First-principles data

At the r²SCAN+rVV10 level, Tl2HgI4 (No. 14) shows a crystal density of 6.41 g/cm³, a formation energy ΔEcp relative to the most competing phases of 42 meV per atom and a cohesive energy of 2.14 eV per atom.
According to r²SCAN+U, LiCa3VO5 (No. 5) has a crystal density of 3.51 g/cm³ and a formation energy ΔEcp relative to the most competing phases of 89 meV per atom.
At the PBE level, KTiF5 (No. 63) shows a crystal density of 2.50 g/cm³ and a cohesive energy of 5.02 eV per atom.
According to r²SCAN, Hf2VCo (No. 225) has a crystal density of 11.24 g/cm³, a formation energy ΔEcp relative to the most competing phases of 58 meV per atom, a cohesive energy of 5.68 eV per atom and an electronic density of states at the Fermi level N(EF) of 0.46 per eV per atom.
At the PBE level, Gd2Co6Ni11 (No. 166) shows a crystal density of 9.02 g/cm³, a formation energy ΔEcp relative to the most competing phases of 80 meV per atom, a cohesive energy of 4.85 eV per atom and an electronic density of states at the Fermi level N(EF) of 1.29 per eV per atom.
In the lab, NaN3 (F5_1, trigonal, R-3m) shows a density of 1.846 g/cm³. At the r²SCAN+rVV10 level, α-sodium azide shows a crystal density of 2.00 g/cm³, a formation energy ΔEcp relative to the most competing phases of -17 meV per atom and a cohesive energy of 4.05 eV per atom.
At the r²SCAN level, Yb2ZnPb (No. 225) (treated as non-magnetic) shows a crystal density of 10.00 g/cm³, a cohesive energy of 2.62 eV per atom and an electronic density of states at the Fermi level N(EF) of 0.448 per eV per atom.
According to r²SCAN+U, LaVO3 (lanthanum vanadium trioxide) (No. 62) has a crystal density of 6.50 g/cm³.
According to r²SCAN, Al2(CN2)3 (No. 12) has a crystal density of 2.48 g/cm³, a formation energy ΔEcp relative to the most competing phases of 96 meV per atom and a cohesive energy of 5.84 eV per atom.
At the r²SCAN+rVV10 level, TlBi3O4I2 (No. 38) shows a crystal density of 8.46 g/cm³, a formation energy ΔEcp relative to the most competing phases of 22 meV per atom and a cohesive energy of 3.58 eV per atom.
According to rev-vdW-DF2, NaGeCl3 (No. 173) has a crystal density of 2.52 g/cm³ and a formation energy ΔEcp relative to the most competing phases of 21 meV per atom.
At the r²SCAN level, Y2NiReO6 (P21/c) shows a crystal density of 7.49 g/cm³, a formation energy ΔEcp relative to the most competing phases of 55 meV per atom and a cohesive energy of 6.40 eV per atom.